| crystal | symmetry | functional | remark | result |
|---|---|---|---|---|
| Mo2MnB2 | Immm | DFT-r2SCAN | - | unscreened intraband plasma energy 4.69 eV; unscreened plasma energy (minimum over polarisation directions) 4.48 eV; solar absorptance α$_s$ (opaque) 41 %; luminous transmittance T$_{lum}$ for a 10 nm thin film 19 %; bandwidth of hyperbolic dispersion 0.00 eV; mean imaginary dielectric constant ε₂ due to interband transitions at wavelengths of 800 to 2500 nm 38 |
| Na3Tm2BiTe6 | C2/m | DFT-HSE06 | 4f levels left out | theoretical minimum direct band gap 2.77 eV |